DFT results

[HSE06 hybrid DFT] α-Al₂O₃, Fe at an interstitial site, charge +3, spin 1/2, about Ci symmetry, nucleus: Al with 6 O at 1.80 to 1.97 Å and 1 Fe at 2.27 Å, 2.27 Å from the atom with the most spin, mean of 2 alike: ²⁷Al C_Q = -1.57 MHz, electric field gradient asymmetry parameter = 0.06, integrated spin magnetization in the atom's Voronoi volume = -0.001 electrons
[HSE06 hybrid DFT] AlN, N-H pair (Nᵢ–Hᵢ), charge -1, spin 1/2, about Cs symmetry, nucleus: Al with 5 N at 1.93 to 2.00 Å, 1.93 Å from the atom with the most spin (remark: this charge is never the stable one): ²⁷Al C_Q = -3.48 MHz, electric field gradient asymmetry parameter = 0.55, integrated spin magnetization in the atom's Voronoi volume = 0.015 electrons, integrated p spin density inside the atomic PAW sphere = 0.007 electrons, d-orbital spin population in the atom's PAW sphere = 0.009 electrons